According to r2SCAN+rVV10, a surface O atom (bonded to Si, and to Hf of the adsorbate; 0.4 Å below the adsorbate-free surface's top heavy atom) beside the adsorbed product of the step O-Hf(NEtMe)3* + glycol → O-Hf(NEtMe)2(OCH2CH2OH)* + HNEtMe (earlier: Hf(NEtMe)4 binds at O-H and loses NEtMe as HNEtMe) on (101)-oriented α-cristobalite SiO2 with a single-silanol surface concentration of 4.9 × 10¹⁴ cm⁻² (at a coverage of 0.61/nm²) (remark: the product may have lower forms) has a bond length O-Si of 1.59 Å and a bond length O-Hf (to the adsorbate) of 2.00 Å.